Simulation summary

Calculations on a 2D sheet of Ti₂HfTe₆ (P-31m) (4-layer-thick film) with rVV10 yield an electron work function of 5.01 eV.